Simulation summary

Compound	System	Method	Remark	Adsorption energy E_ads (negative = exothermic) [eV]
SF4(ads) on a-SiO2, OH site density 4.1 /nm²	molecular adsorption, coverage 0.69 nm⁻²	HSE06-D3//r2SCAN+rVV10	the same calculation in r2SCAN+rVV10 missed its lab check; one small patch, and a learned potential made the glass; the surface is metastable, as it has a lower form	-0.58